DFT results

Cs$_2$PuI$_4$Cl$_2$ [C2/m] by r²SCAN+U -> I 5p-band center vs. VBM (occupied states) -1.02 eV, 3p-projected electron count per Cl site in the occupied bands 5.4, Cl 3p-band center vs. VBM (occupied states) -2.20 eV
C18H12Br2S4 [P21/c] by r²SCAN+rVV10 -> Br 4p-band center vs. VBM (occupied states) -3.91 eV
BaYAgTe$_3$ [P2$_1$/m] by r²SCAN+rVV10 -> Te 5s-band center vs. VBM (occupied states) -10.69 eV, 5p-projected electron count per Te site in the occupied bands 4.9, Te 5p-band center vs. VBM (occupied states) -2.20 eV
AgInTeSe [Cc] by r²SCAN+rVV10 -> Te 5s-band center vs. VBM (occupied states) -11.14 eV, 5p-projected electron count per Te site in the occupied bands 4.5, Te 5p-band center vs. VBM (occupied states) -2.51 eV, 4p-projected electron count per Se site in the occupied bands 4.7, Se 4p-band center vs. VBM (occupied states) -3.01 eV
AgBiPtS$_3$ [P2$_1$2$_1$2$_1$] by r2SCAN -> Pt 5d-band center vs. VBM (occupied states) -3.20 eV, 3p-projected electron count per S site in the occupied bands 4.6, S 3p-band center vs. VBM (occupied states) -3.54 eV
Cs$_2$NaAsBr$_6$ [Fm$\bar{3}$m] by r²SCAN+rVV10 -> Br 4p-band center vs. VBM (occupied states) -1.42 eV
Rb$_2$Na$_2$PaSe$_4$ [C2/m] by r²SCAN+rVV10 -> Se 4p-band center vs. VBM (occupied states) -2.56 eV
FrCmTe$_4$ [P4/nbm] by r²SCAN+rVV10 -> Te 5p-band center vs. VBM (occupied states) -2.76 eV
AsSAt [P2$_1$/c] by r²SCAN+rVV10 -> At 6p-band center vs. VBM (occupied states) -1.55 eV
RbLiNpS$_3$ [Cmcm] by r²SCAN+rVV10 -> S 3p-band center vs. VBM (occupied states) -1.88 eV
MnGa2Te3S [P1] by r²SCAN+rVV10 -> Te 5s-band center vs. VBM (occupied states) -10.79 eV, 5p-projected electron count per Te site in the occupied bands 4.4, Te 5p-band center vs. VBM (occupied states) -2.21 eV, 3p-projected electron count per S site in the occupied bands 4.7, S 3p-band center vs. VBM (occupied states) -3.22 eV
Tl$_2$CoCl$_4$ [P2$_1$/m] by r²SCAN+U+rVV10 -> Cl 3p-band center vs. VBM (occupied states) -2.07 eV
BaGa$_2$Te$_4$ [P4/nbm] by r²SCAN+rVV10 -> Te 5s-band center vs. VBM (occupied states) -10.30 eV, 5p-projected electron count per Te site in the occupied bands 4.5, Te 5p-band center vs. VBM (occupied states) -1.74 eV
K$_2$BaThTe$_4$ [P2/m] by r²SCAN+rVV10 -> Th 5f-band center vs. VBM (occupied states) -0.83 eV, 5s-projected electron count per Te site in the occupied bands 1.8, Te 5s-band center vs. VBM (occupied states) -9.65 eV, 5p-projected electron count per Te site in the occupied bands 4.9, Te 5p-band center vs. VBM (occupied states) -1.25 eV
Tl3CeU2Te6 [C2/m] by r²SCAN+rVV10 -> Te 5p-band center vs. VBM (occupied states) -2.71 eV
Sr$_2$PaScSb$_4$ [P2/m] by r²SCAN+rVV10 -> Sb 5s-band center vs. VBM (occupied states) -8.51 eV, 5p-projected electron count per Sb site in the occupied bands 4.1, Sb 5p-band center vs. VBM (occupied states) -1.67 eV
Rb4SnGeTe6 [P1] by r²SCAN+rVV10 -> Ge 4s-band center vs. VBM (occupied states) -8.92 eV, 4p-projected electron count per Ge site in the occupied bands 2.5, 5s-projected electron count per Te site in the occupied bands 1.8, Te 5s-band center vs. VBM (occupied states) -9.97 eV, 5p-projected electron count per Te site in the occupied bands 4.7, Te 5p-band center vs. VBM (occupied states) -1.25 eV
Ag$_2$Ga$_2$Se$_3$S [C2] by r2SCAN -> Se 4p-band center vs. VBM (occupied states) -2.80 eV, 3p-projected electron count per S site in the occupied bands 4.7, S 3p-band center vs. VBM (occupied states) -3.33 eV
BaLuCuTe$_2$Se [Cmcm] by r²SCAN+rVV10 -> Cu 3d-band center vs. VBM (occupied states) -2.11 eV, 5s-projected electron count per Te site in the occupied bands 1.8, Te 5s-band center vs. VBM (occupied states) -10.95 eV, 5p-projected electron count per Te site in the occupied bands 4.9, Te 5p-band center vs. VBM (occupied states) -2.52 eV, 4p-projected electron count per Se site in the occupied bands 5.0
Y3In3UTe8 [R-3m] by r²SCAN+rVV10 -> U 5f-band center vs. VBM (occupied states) -1.02 eV, 5s-projected electron count per Te site in the occupied bands 1.7, Te 5s-band center vs. VBM (occupied states) -11.14 eV, 5p-projected electron count per Te site in the occupied bands 4.5, Te 5p-band center vs. VBM (occupied states) -2.69 eV
CsNpTeSe [R3m] by r²SCAN+rVV10 -> Te 5s-band center vs. VBM (occupied states) -10.78 eV, 5p-projected electron count per Te site in the occupied bands 4.7, Te 5p-band center vs. VBM (occupied states) -2.25 eV, 4p-projected electron count per Se site in the occupied bands 4.8, Se 4p-band center vs. VBM (occupied states) -2.79 eV
TlAg$_2$SbCl$_6$ [R$\bar{3}$] by r²SCAN+rVV10 -> Sb 5s-band center vs. VBM (occupied states) -7.50 eV, 5p-projected electron count per Sb site in the occupied bands 1.9, 3p-projected electron count per Cl site in the occupied bands 5.5, Cl 3p-band center vs. VBM (occupied states) -2.82 eV
CsTlIn2I8 [R-3] by r²SCAN+rVV10 -> In 5s-band center vs. VBM (occupied states) -5.74 eV, 5p-projected electron count per In site in the occupied bands 1.6, 5p-projected electron count per I site in the occupied bands 5.3, I 5p-band center vs. VBM (occupied states) -1.29 eV
KPaPd$_2$Sb$_2$ [P$\bar{3}$m1] by r²SCAN+rVV10 -> Pd 4d-band center vs. VBM (occupied states) -3.23 eV, 5s-projected electron count per Sb site in the occupied bands 1.5, Sb 5s-band center vs. VBM (occupied states) -9.32 eV, 5p-projected electron count per Sb site in the occupied bands 3.7, Sb 5p-band center vs. VBM (occupied states) -2.43 eV